Computed values

cubic C3 Lu2 Y2 (I2_13, #199)
functional: r²SCAN+rVV10
atomic volume: 16.4 Å^3/atom

orthorhombic Ag1 F2 Tl1 (Pnma, #62)
functional: r²SCAN
atomic volume: 17.0 Å^3/atom

Cu7Se4 (P-43m)
functional: DFT-LDA
atomic volume: 15.8 Å^3/atom

BaCuGa (Pnma)
functional: r²SCAN
atomic volume: 24.1 Å^3/atom

tetragonal Ru1 Si8 V3 (P4/mmm, #123)
functional: DFT-LDA
atomic volume: 12.2 Å^3/atom

tetragonal Be2 Mg1 Te5 Zn2 (P-4m2, #115)
functional: SCAN
atomic volume: 26.8 Å^3/atom

monoclinic Hg1 I3 Rb1 (P2_1/c, #14)
functional: r²SCAN+rVV10
atomic volume: 42.6 Å^3/atom

cubic Cu1 Ga5 O8 (F-43m, #216)
functional: r²SCAN
atomic volume: 10.3 Å^3/atom

tetragonal P32 Pb1 Si8 Sn7 Zn16 (I-4, #82)
functional: r²SCANh
atomic volume: 20.7 Å^3/atom

orthorhombic Hf1 Sb1 Se1 Si4 Ti1 Zr1 (Cmcm, #63)
functional: r²SCAN
atomic volume: 18.2 Å^3/atom

orthorhombic Ce1 La2 O10 Ti2 Y1 (Pmn2_1, #31)
functional: r²SCAN
atomic volume: 14.8 Å^3/atom

tetragonal Cu2 Hg1 O4 Si1 (I-42m, #121)
functional: r²SCAN+rVV10
atomic volume: 11.9 Å^3/atom

orthorhombic Ga2 N4 Sn1 Zn1 (Pmn2_1, #31)
functional: r²SCAN+rVV10
atomic volume: 12.3 Å^3/atom

orthorhombic Sn1 Sr2 Te4 (Ama2, #40)
functional: r²SCAN+rVV10
atomic volume: 36.9 Å^3/atom

orthorhombic Au3 Y1 (Cmcm, #63)
functional: r²SCAN
atomic volume: 20.7 Å^3/atom

triclinic S38 Ta6 Ti1 V12 W1 (P1, #1)
functional: r²SCAN
atomic volume: 19.4 Å^3/atom